Within r2SCANh, BaTa2O6 (space group P63/mcm) is found to have a magnetic moment per atom of 0.00 μ_B/atom. Within r2SCAN+rVV10, SnCdAg₂Se₂S₂ (space group #7) is found to have a magnetic moment per atom of 0.00 μ_B/atom. Sn₅Cu₅Sc₄Na₂K (space group #156) was studied in r2SCAN+rVV10, where its magnetic moment per atom equals 0.00 μ_B/atom. GdSi₆₂P (space group #160) was studied in r²SCAN (remark: the magnetic order is undecided), where its magnetic moment per atom equals 0.11 μ_B/atom.